Calculated properties

[HSE06 on r²SCAN geometries] amorphous In-Ga-Zn-O (In:Ga:Zn = 3:1:1), H atom (of a hydroxyl; nearest O at 0.972 and 2.21 Å; its O has Ga at 1.94 Å (which has 4 O), Zn at 2.06 Å (4 O)) at interstitial H (charge +1; as a hydroxyl; nearest metals Ga at 2.4 Å, Zn at 2.7 Å, Zn at 2.8 Å, Zn at 2.9 Å and Ga at 3.0 Å) (remark: such values missed their lab check, which had only other elements; a learned potential made the glass): C_Q(²H) = 0.282 MHz, electric field gradient asymmetry parameter = 0.04
[HSE06 on r²SCAN geometries] amorphous InGaZnO4, H atom (neighbours Ga at 1.54 Å (which has 3 O); nearest O at 2.60 and 2.72 Å; H at 2.24 Å) at an O vacancy holding two H (charge 0; as two H on metals; the missing O was bonded to 2 In and 1 Ga; nearest metals In at 2.0 Å, Ga at 2.0 Å, In at 2.9 Å, Ga at 3.6 Å and Ga at 3.9 Å) (remark: such values missed their lab check, which had only other elements; a learned potential made the glass; includes a lasting rearrangement of the glass): C_Q(²H) = 0.082 MHz, electric field gradient asymmetry parameter = 0.11
[HSE06 on r²SCAN geometries] amorphous In-Ga-Zn-O (In:Ga:Zn = 1:1:4), H atom (of a hydroxyl; nearest O at 0.980 and 2.08 Å; its O has Zn at 1.96 Å (which has 4 O), Zn at 2.01 Å (4 O), In at 2.36 Å (5 O)) at interstitial H (charge +1; as a hydroxyl; nearest metals Zn at 2.3 Å, Zn at 2.4 Å, Zn at 2.5 Å, Zn at 2.6 Å and In at 2.7 Å) (remark: such values missed their lab check, which had only other elements; a learned potential made the glass): C_Q(²H) = 0.252 MHz, electric field gradient asymmetry parameter = 0.02
[r2SCAN meta-GGA] amorphous In-Ga-Zn-O (In:Ga:Zn = 10:1:1), H atom (of a hydroxyl; nearest O at 0.990 and 1.57 Å; its O has In at 2.08 Å (which has 5 O), In at 2.20 Å (6 O), In at 2.58 Å (7 O)) at interstitial H (charge -1; as a hydroxyl; nearest metals In at 2.6 Å, In at 2.7 Å, In at 2.7 Å, In at 2.8 Å and In at 2.9 Å) (remark: such values missed their lab check, which had only other elements; a learned potential made the glass; it may ionize in a larger cell; metals trap two of the electrons, and in HSE06 such forms are almost never as stable as charge +1): C_Q(²H) = 0.207 MHz, electric field gradient asymmetry parameter = 0.01
[r2SCAN meta-GGA] amorphous In-Ga-Zn-O (In:Ga:Zn = 2:1:1), H atom (neighbours Ga at 1.64 Å (which has 3 O), In at 2.08 Å (5 O), Zn at 2.25 Å (4 O); nearest O at 2.58 and 2.63 Å) at an O vacancy holding one H (charge +1; as H on metal; the missing O was bonded to 1 In, 1 Ga and 1 Zn; nearest metals Ga at 1.7 Å, Zn at 2.1 Å, In at 2.1 Å, In at 3.6 Å and In at 3.8 Å) (remark: such values missed their lab check, which had only other elements; a learned potential made the glass): C_Q(²H) = 0.070 MHz, electric field gradient asymmetry parameter = 0.27
[HSE06 on r²SCAN geometries] amorphous In-Ga-Zn-O (In:Ga:Zn = 4:1:1), H atom (of a hydroxyl; nearest O at 0.969 and 2.06 Å; its O has Ga at 1.91 Å (which has 4 O), In at 2.24 Å (6 O)) at interstitial H (charge -1; as a hydroxyl; nearest metals Ga at 2.4 Å, In at 2.6 Å, In at 2.7 Å, In at 2.8 Å and In at 3.2 Å) (remark: such values missed their lab check, which had only other elements; a learned potential made the glass; metals trap two of the electrons, and in HSE06 such forms are almost never as stable as charge +1; includes a lasting rearrangement of the glass): C_Q(²H) = 0.287 MHz, electric field gradient asymmetry parameter = 0.05
[LAK on r²SCAN geometries] amorphous In-Zn oxide (In:Zn = 1:2), H atom (of a hydroxyl; nearest O at 1.005 and 1.59 Å; its O has In at 2.24 Å (which has 6 O), In at 2.26 Å (6 O), In at 2.28 Å (3 O)) at interstitial H (charge -1; as a hydroxyl; nearest metals In at 2.6 Å, Zn at 2.7 Å, In at 2.8 Å, Zn at 2.8 Å and Zn at 2.9 Å) (remark: such values missed their lab check, which had only other elements; a learned potential made the glass; metals trap two of the electrons, and in HSE06 such forms are almost never as stable as charge +1; includes a lasting rearrangement of the glass): C_Q(²H) = 0.183 MHz, electric field gradient asymmetry parameter = 0.03
[r2SCAN meta-GGA] amorphous In-Zn oxide (In:Zn = 1:3), H atom (of a hydroxyl; nearest O at 1.012 and 1.62 Å; its O has Zn at 1.98 Å (which has 3 O), In at 2.18 Å (5 O), Zn at 2.21 Å (5 O)) at an O vacancy holding two H (charge +2; as one H on metal and a hydroxyl; the missing O was bonded to 1 In and 3 Zn; nearest metals Zn at 1.9 Å, Zn at 1.9 Å, In at 2.4 Å, Zn at 2.5 Å and Zn at 3.0 Å) (remark: such values missed their lab check, which had only other elements; a learned potential made the glass): C_Q(²H) = 0.171 MHz, electric field gradient asymmetry parameter = 0.04
[HSE06 on r²SCAN geometries] amorphous In-Ga-Zn oxide (In:Ga:Zn = 1:3:2), H atom (neighbours Ga at 1.59 Å (which has 3 O); nearest O at 2.75 and 2.82 Å) at an O vacancy holding two H (charge +2; as one H on metal and a hydroxyl; the missing O was bonded to 1 Ga and 3 Zn; nearest metals Ga at 1.7 Å, Zn at 2.1 Å, Zn at 2.2 Å, Zn at 2.7 Å and Ga at 3.0 Å) (remark: such values missed their lab check, which had only other elements; a learned potential made the glass; includes a lasting rearrangement of the glass): C_Q(²H) = 0.068 MHz, electric field gradient asymmetry parameter = 0.10
[LAK on r²SCAN geometries] amorphous In-Ga-Zn oxide (In:Ga:Zn = 3:2:1), H atom (neighbours Ga at 1.59 Å (which has 3 O), Zn at 1.94 Å (4 O); nearest O at 2.63 and 2.74 Å; H at 2.24 Å) at an O vacancy holding two H (charge 0; as two H on metals; the missing O was bonded to 2 In, 1 Ga and 1 Zn; nearest metals Zn at 1.9 Å, Ga at 2.1 Å, In at 2.5 Å, In at 3.1 Å and In at 3.6 Å) (remark: such values missed their lab check, which had only other elements; a learned potential made the glass): C_Q(²H) = 0.081 MHz, electric field gradient asymmetry parameter = 0.11
[HSE06 on r²SCAN geometries] amorphous In-Ga-Zn oxide (In:Ga:Zn = 4:2:3), H atom (neighbours Ga at 1.64 Å (which has 3 O), Ga at 1.98 Å (4 O); nearest O at 2.37 and 2.60 Å) at an O vacancy holding one H (charge +1; as H on metal; the missing O was bonded to 2 In and 2 Ga; nearest metals Ga at 1.8 Å, Ga at 2.1 Å, In at 2.5 Å, In at 2.5 Å and Zn at 3.2 Å) (remark: such values missed their lab check, which had only other elements; a learned potential made the glass): C_Q(²H) = 0.062 MHz, electric field gradient asymmetry parameter = 0.18
[r2SCAN meta-GGA] a-InGaO (In:Ga = 3:1), H atom (neighbours In at 1.69 Å (which has 4 O); nearest O at 2.28 and 2.39 Å) at interstitial H (charge -1; as H on metal; nearest metals In at 1.7 Å, Ga at 2.3 Å, In at 3.0 Å, Ga at 3.2 Å and Ga at 3.2 Å) (remark: such values missed their lab check, which had only other elements; a learned potential made the glass; the structure isn't a minimum in HSE06; usually not the lowest form at this charge; includes a lasting rearrangement of the glass): C_Q(²H) = 0.077 MHz, electric field gradient asymmetry parameter = 0.11
[r2SCAN meta-GGA] amorphous In-Ga-Zn-O (In:Ga:Zn = 5:1:6), H atom (of a hydroxyl; nearest O at 0.978 and 1.64 Å; its O has Zn at 2.09 Å (which has 5 O), In at 2.13 Å (6 O)) at interstitial H (charge -1; as a hydroxyl; nearest metals In at 2.5 Å, In at 2.6 Å, Zn at 2.6 Å, Zn at 2.7 Å and In at 2.9 Å) (remark: such values missed their lab check, which had only other elements; a learned potential made the glass; it may ionize in a larger cell; metals trap two of the electrons, and in HSE06 such forms are almost never as stable as charge +1; includes a lasting rearrangement of the glass): C_Q(²H) = 0.241 MHz, electric field gradient asymmetry parameter = 0.10
[HSE06 on r²SCAN geometries] amorphous form of Ga2O3, H atom (neighbours Ga at 1.68 Å (which has 2 O), Ga at 1.90 Å (4 O); nearest O at 2.32 and 2.45 Å) at an O vacancy holding one H (charge -1; as H on metal; the missing O was bonded to 4 Ga; nearest metals Ga at 1.2 Å, Ga at 1.5 Å, Ga at 3.2 Å, Ga at 3.4 Å and Ga at 3.4 Å) (remark: such values missed their lab check, which had only other elements; a learned potential made the glass; metals trap two of the electrons, and in HSE06 such forms are almost never as stable as charge +1): C_Q(²H) = 0.065 MHz, electric field gradient asymmetry parameter = 0.27
[r2SCAN meta-GGA] a-InZnO (In:Zn = 2:1), H atom (of a hydroxyl; nearest O at 0.978 and 2.14 Å; its O has In at 2.18 Å (which has 5 O), In at 2.30 Å (6 O), In at 2.63 Å (6 O)) at interstitial H (charge +1; as a hydroxyl; nearest metals Zn at 2.7 Å, In at 2.7 Å, In at 2.9 Å, Zn at 3.0 Å and In at 3.2 Å) (remark: such values missed their lab check, which had only other elements; a learned potential made the glass): C_Q(²H) = 0.260 MHz, electric field gradient asymmetry parameter = 0.02
[r2SCAN meta-GGA] a-InGaO (In:Ga = 1:5), H atom (of a hydroxyl; nearest O at 1.019 and 1.52 Å; its O has Ga at 1.85 Å (which has 4 O), Ga at 1.97 Å (5 O)) at interstitial H (charge -1; as a hydroxyl; nearest metals Ga at 2.5 Å, Ga at 2.5 Å, Ga at 2.7 Å, Ga at 3.0 Å and Ga at 3.1 Å) (remark: such values missed their lab check, which had only other elements; a learned potential made the glass; metals trap two of the electrons, and in HSE06 such forms are almost never as stable as charge +1; includes a lasting rearrangement of the glass): C_Q(²H) = 0.153 MHz, electric field gradient asymmetry parameter = 0.16
[HSE06 on r²SCAN geometries] a-InGaO (In:Ga = 1:2), H atom (of a hydroxyl; nearest O at 0.991 and 1.75 Å; its O has In at 2.17 Å (which has 5 O), In at 2.23 Å (6 O)) at interstitial H (charge -1; as a hydroxyl; nearest metals In at 2.6 Å, In at 2.8 Å, Ga at 2.9 Å, Ga at 3.0 Å and Ga at 3.4 Å) (remark: such values missed their lab check, which had only other elements; a learned potential made the glass; metals trap two of the electrons, and in HSE06 such forms are almost never as stable as charge +1): C_Q(²H) = 0.220 MHz, electric field gradient asymmetry parameter = 0.06
[LAK on r²SCAN geometries] a-InZnO (In:Zn = 5:1), H atom (neighbours In at 1.83 Å (which has 4 O), In at 2.06 Å (5 O), In at 2.10 Å (4 O); nearest O at 2.42 and 2.56 Å; H at 2.29 Å) at an O vacancy holding two H (charge 0; as two H on metals; the missing O was bonded to 3 In; nearest metals In at 2.0 Å, In at 2.1 Å, In at 2.3 Å, In at 2.8 Å and In at 3.3 Å) (remark: such values missed their lab check, which had only other elements; a learned potential made the glass; the sign means little, as η is near 1): C_Q(²H) = 0.047 MHz, electric field gradient asymmetry parameter = 0.96
[r2SCAN meta-GGA] amorphous In-Ga-Zn-O (In:Ga:Zn = 5:1:3), H atom (neighbours Zn at 1.60 Å (which has 3 O), In at 2.05 Å (5 O); nearest O at 2.66 and 2.81 Å) at an O vacancy holding one H (charge +1; as H on metal; the missing O was bonded to 3 In and 1 Zn; nearest metals Zn at 1.8 Å, In at 2.2 Å, In at 2.3 Å, In at 2.5 Å and In at 3.6 Å) (remark: such values missed their lab check, which had only other elements; a learned potential made the glass): C_Q(²H) = 0.059 MHz, electric field gradient asymmetry parameter = 0.35
[r2SCAN meta-GGA] amorphous In-Ga-Zn-O (In:Ga:Zn = 1:1:2), H atom (neighbours In at 1.79 Å (which has 3 O), Zn at 1.91 Å (3 O); nearest O at 2.91 and 2.93 Å) at an O vacancy holding two H (charge 0; as two H on metals; the missing O was bonded to 1 In, 1 Ga and 2 Zn; nearest metals In at 1.9 Å, Zn at 2.4 Å, Zn at 2.4 Å, Ga at 2.7 Å and Zn at 3.4 Å) (remark: such values missed their lab check, which had only other elements; a learned potential made the glass; includes a lasting rearrangement of the glass): C_Q(²H) = 0.051 MHz, electric field gradient asymmetry parameter = 0.40
[r2SCAN meta-GGA] amorphous Ga-Zn oxide (Ga:Zn = 5:1), H atom (of a hydroxyl; nearest O at 0.966 and 2.33 Å; its O has Ga at 1.85 Å (which has 4 O), Zn at 2.01 Å (5 O)) at interstitial H (charge +1; as a hydroxyl; nearest metals Ga at 2.5 Å, Zn at 2.6 Å, Ga at 2.8 Å, Ga at 3.4 Å and Zn at 3.5 Å) (remark: such values missed their lab check, which had only other elements; a learned potential made the glass; includes a lasting rearrangement of the glass): C_Q(²H) = 0.294 MHz, electric field gradient asymmetry parameter = 0.07
[HSE06 on r²SCAN geometries] amorphous In-Ga-Zn oxide (In:Ga:Zn = 2:2:1), H atom (of a hydroxyl; nearest O at 0.973 and 2.29 Å; its O has In at 2.22 Å (which has 5 O), In at 2.28 Å (6 O), In at 2.42 Å (5 O)) at interstitial H (charge +1; as a hydroxyl; nearest metals In at 2.6 Å, In at 2.8 Å, In at 2.9 Å, In at 3.0 Å and Ga at 3.1 Å) (remark: such values missed their lab check, which had only other elements; a learned potential made the glass): C_Q(²H) = 0.277 MHz, electric field gradient asymmetry parameter = 0.03
[LAK on r²SCAN geometries] amorphous In-Ga-Zn oxide (In:Ga:Zn = 1:2:1), H atom (neighbours Zn at 1.61 Å (which has 3 O), In at 1.92 Å (5 O); nearest O at 2.33 and 2.62 Å) at interstitial H (charge -1; as H on metal; nearest metals Zn at 1.6 Å, In at 1.9 Å, Ga at 2.8 Å, In at 2.9 Å and In at 2.9 Å) (remark: such values missed their lab check, which had only other elements; a learned potential made the glass; usually not the lowest form at this charge): C_Q(²H) = 0.076 MHz, electric field gradient asymmetry parameter = 0.11
[r2SCAN meta-GGA] amorphous In-Ga-Zn-O (In:Ga:Zn = 2:1:2), H atom (neighbours Zn at 1.83 Å (which has 4 O), In at 1.88 Å (5 O); nearest O at 2.54 and 2.62 Å) at interstitial H (charge -1; as H on metal; nearest metals Zn at 1.8 Å, In at 1.9 Å, Zn at 2.4 Å, In at 3.3 Å and Zn at 3.4 Å) (remark: such values missed their lab check, which had only other elements; a learned potential made the glass; usually not the lowest form at this charge): C_Q(²H) = 0.048 MHz, electric field gradient asymmetry parameter = 0.14
[HSE06 on r²SCAN geometries] a-InZnO (In:Zn = 1:1), H atom (neighbours Zn at 1.65 Å (which has 4 O), Zn at 1.81 Å (4 O); nearest O at 2.47 and 2.47 Å) at interstitial H (charge -1; as H on metal; nearest metals Zn at 1.7 Å, Zn at 1.8 Å, In at 2.8 Å, Zn at 2.9 Å and Zn at 3.1 Å) (remark: such values missed their lab check, which had only other elements; a learned potential made the glass; usually not the lowest form at this charge): C_Q(²H) = 0.067 MHz, electric field gradient asymmetry parameter = 0.12
[r2SCAN meta-GGA] amorphous form of In2O3, H atom (neighbours In at 1.86 Å (which has 5 O), In at 1.87 Å (5 O); nearest O at 2.40 and 2.54 Å) at interstitial H (charge -1; as H on metal; nearest metals In at 1.9 Å, In at 1.9 Å, In at 2.7 Å, In at 2.7 Å and In at 3.4 Å) (remark: such values missed their lab check, which had only other elements; a learned potential made the glass; usually not the lowest form at this charge; includes a lasting rearrangement of the glass): C_Q(²H) = 0.072 MHz, electric field gradient asymmetry parameter = 0.09
[HSE06 on r²SCAN geometries] a-InGaO (In:Ga = 1:1), H atom (of a hydroxyl; nearest O at 1.008 and 1.60 Å; its O has Ga at 1.96 Å (which has 5 O), In at 2.09 Å (6 O)) at interstitial H (charge +1; as a hydroxyl; nearest metals Ga at 2.5 Å, Ga at 2.7 Å, In at 2.7 Å, In at 2.7 Å and Ga at 2.8 Å) (remark: such values missed their lab check, which had only other elements; a learned potential made the glass): C_Q(²H) = 0.173 MHz, electric field gradient asymmetry parameter = 0.06